hydroxylated m-HfO$_{2}$($\bar{1}$11) with 2.3 terminal and 2.3 bridging OH groups per nm², band of the O-H stretch of hydrogen-bonded OH bonded to two Hf (the highest in wavenumber of 3 such; one mode per cell) at the reacting site after the step O-H* + TiCl4 → O-TiCl3* + HCl, 1.3 nm² supercell by r2SCAN+rVV10 (remark: such values missed their lab check in r2SCAN+rVV10; the product may have lower forms; rough for a hydrogen-bonded group) => anharmonic wavenumber (Morse estimate) 3375 cm-1
hydroxylated α-Al2O3(0001), with 15.3 bridging OH per nm², band of the O-H stretch of weakly hydrogen-bonded OH bonded to two Al (the higher in wavenumber of 2 such; one mode per cell) at the reacting site before the step O-SiMe3* + Al2Me6 → O-Al2Me5* + SiMe4 (earlier: SiMe3(NMe2) binds at O-H and loses NMe2 as HNMe2), 1.4 nm² cell by r2SCAN+rVV10 (remark: such values missed their lab check in r2SCAN+rVV10; rough for a hydrogen-bonded group) => anharmonic wavenumber (Morse estimate) 3699 cm-1
a-SiO$_{2}$ with 4.1 surface OH sites per nm², band of the O-H stretch of hydrogen-bonded OH bonded to Si (the lower in wavenumber of 2 such; one mode per cell) at the reacting site after the step O-H* + O-Ru(C5H5)* → (O)2Ru* + CpH (earlier: RuCp2 binds at O-H and loses Cp as CpH), 1.5 nm² supercell by r2SCAN+rVV10 (remark: such values missed their lab check in r2SCAN+rVV10; one small patch, and a learned potential made the glass; the product may have lower forms; rough for a hydrogen-bonded group) => anharmonic wavenumber (Morse estimate) 3206 cm-1
ZrO$_{2}$(001) (monoclinic, hydroxylated, 7.5 bridging OH/nm²), band of the O-H stretch of hydrogen-bonded OH bonded to two Zr (3 modes per cell) at the reacting site before the step O-H* + SiMe3(NMe2) → O-SiMe3* + HNMe2, 1.1 nm² supercell by r2SCAN+rVV10 (remark: such values missed their lab check in r2SCAN+rVV10; rough for a hydrogen-bonded group) => anharmonic wavenumber (Morse estimate) 3328 cm-1
a-InGaZnO$_{4}$ with 6.9 surface OH sites per nm², band of the O-H stretch of hydrogen-bonded OH bonded to two Zn (one mode per cell) at the reacting site before the step O-H* + O-AlMe2* → (O)2AlMe* + CH4 (earlier: AlMe3 monomer binds at O-H and loses Me as CH4), 1.2 nm² supercell by r2SCAN+rVV10 (remark: such values missed their lab check in r2SCAN+rVV10; one small patch, and a learned potential made the glass; noisy force constants; rough for a hydrogen-bonded group) => anharmonic wavenumber (Morse estimate) 3372 cm-1
hydroxylated MgO(111), with 13.1 bridging OH per nm², band of the O-H stretch of weakly hydrogen-bonded OH bonded to Hf and three Mg (the lower in wavenumber of 2 such; one mode per cell) at the reacting site after the step O-H* + Hf(NMe2)4 → O-Hf(NMe2)3* + HNMe2, 0.9 nm² supercell by r2SCAN+rVV10 (remark: such values missed their lab check in r2SCAN+rVV10; the product may have lower forms; rough for a hydrogen-bonded group) => anharmonic wavenumber (Morse estimate) 3536 cm-1